{"compound": "monoclinic Be2HgZnTe2Se2", "space_group": "Cm", "method": "GGA-PBEsol", "formation energy referenced to the P3m1 phases of Be2HgZnTe4 and Be2HgZnSe4 [meV/atom]": 19.66}